Calculated properties

Calculations on Ge substituting for Ta in B-Ta2O5 in C2/c (1 in 8) with GGA-PBEsol yield a substitution energy of 6.7 eV.
With r2SCAN meta-GGA, we obtain for a neutral gallium vacancy in BaAu2Ga2 in I4/mmm (simulation box of 25 atoms) an electronic DOS in a window of about ±0.4 eV centered on the Fermi energy of 0.513 states/eV per atom.
With TM, we obtain for ZrAgZn2 in Fm-3m an electronic DOS in a window of about ±0.4 eV centered on the Fermi energy of 0.423 states/eV per atom.
With GGA-PBEsol, we obtain for TaNb3Co8 in Imm2 an average distance from Nb to its 16 nearest neighbors of 2.786 Å.
Calculations on the (11-20) surface of UPt in R-3m (7.1 Å thick) with DFT-LDA yield an electron work function of 3.9 eV.
Calculations on the (101) surface of Sc8InS4 in I4/m (10.3 Å film) with r2SCAN meta-GGA yield an electronic DOS in a window of about ±0.2 eV centered on the Fermi energy of 0.805 states/eV per atom.
Calculations on a neutral In vacancy in InAl5N6 in P3m1 (48-atom cell) with HSE06 hybrid DFT (remark: doubtful) yield a calculated widest band gap in the vicinity of the Fermi level of 2.467 eV, a total spin moment per cell of 0.500 Bohr magnetons and a largest local spin magnetic moment μ_spin of 0.269 Bohr magnetons.
Calculations on a neutral copper vacancy (site 9 of 10) in AgCu19 in P-1 (40-atom supercell, Ag-rich conditions) with r2SCAN meta-GGA yield an E_f of 1.2 eV.
With PET-OMat-S (machine-learned potential), we obtain for Ba2Pd6CuP in R-3m a stiffness matrix element C44 of 19.04 GPa, an isotropic Poisson ratio (VRH) of 0.389, a longitudinal sound speed in the polycrystalline material of 3.683 km s⁻¹, a polycrystalline shear wave velocity of 1.568 km s⁻¹ and a Debye temperature from elastic wave velocities of 190.5 K.
With r2SCAN meta-GGA, we obtain for ErAu4 in I4/m an electronic DOS in a window of about ±0.2 eV centered on the Fermi energy of 1.018 states/eV per atom, a spin polarisation in the vicinity of the Fermi level of -72.47 % and a largest local spin magnetic moment μ_spin of 2.828 Bohr magnetons.
With r2SCAN meta-GGA, we obtain for BaZrP2 in R-3m a unit-cell parameter a of 3.993 Å, a c-axis lattice parameter of 21.73 Å, a theoretical density of 4.822 g/cc, an average nearest-neighbour interatomic distance of 2.830 Å and a shortest interatomic distance d_min of 2.712 Å.
Calculations on palladium-site germanium in Pd2B in Pnnm (1/16 substitution) with HSE06 hybrid DFT yield an electronic DOS in a window of about ±0.4 eV centered on the Fermi energy of 0.202 states/eV per atom.
With r2SCAN meta-GGA, we obtain for the (100) surface of Ti2RhSi2 in C2/m (8.6 Å thick) a surface energy of 2.2 J m-2.
With HSE06 hybrid DFT, we obtain for HfTa2SiGe in Pmc2_1 a ΔHf of -0.6 eV atom⁻¹.
Calculations on the (101) surface of Sc3Pt2In in P4/mmm (12.6 Å thick) with vdW-DF2 (remark: doubtful: it includes the strain energy of another functional's geometry) yield a surface energy of 1.1 J m-2.
With r2SCAN meta-GGA, we obtain for silver-site mercury in RaAgSF in P4/nmm (1/8 substitution) a substitution energy of 1.1 eV.
With DFT-LDA, we obtain for germanium-site phosphorus (next to 1 Ge and 3 Sn) in Sn5Ge7 in P3 (1/21 substitution) an electronic DOS in a window of about ±0.4 eV centered on the Fermi energy of 0.177 states/eV per atom.
Calculations on the (11-20) surface of KMnVF6 in P312 (5.5 Å film) with PBEsol+DMFT yield a maximum PM-phase persistent d-shell moment of 4.908 Bohr magnetons and a highest instantaneous on-site magnetic moment of the d electrons of 4.917 Bohr magnetons.
Calculations on the (010) surface of Cd2ZnS3 in Pmn2_1 (12.1 Å thick) with r2SCAN meta-GGA yield a surface energy of 0.5 J m-2.
Calculations on VCoPtPd in I-4m2 with GGA-PBEsol (remark: doubtful) yield a bulk modulus B0 of 232 GPa.
With r2SCAN meta-GGA, we obtain for the (110) surface of AuCu2 in I4/mmm (4.3 Å film) an average nearest-neighbour interatomic distance of 2.500 Å, a height difference between the highest and lowest nuclei in the film of 2.326 Å and a shortest interatomic distance d_min of 2.425 Å.
With HSE06 hybrid DFT, we obtain for Rb2CaMgBi2 in P-4m2 a calculated widest band gap in the vicinity of the Fermi level of 1.059 eV and a calculated energy separation between the highest filled and lowest empty states of 1.059 eV.
With GGA-PBEsol, we obtain for Ba substituting for Nb in AlB2-type NbB2 in P6/mmm (1 in 8) an electronic DOS in a window of about ±0.4 eV centered on the Fermi energy of 0.324 states/eV per atom.
Calculations on magnesium-site indium in Mg2Fe3P in R-3m (12.5% In doping) with r2SCAN meta-GGA (remark: not the ground state) yield an electronic DOS in a window of about ±0.4 eV centered on the Fermi energy of 0.591 states/eV per atom, a spin polarisation in the vicinity of the Fermi level of -37.32 %, a total spin moment per cell of 22.71 Bohr magnetons and a largest local spin magnetic moment μ_spin of 2.157 Bohr magnetons.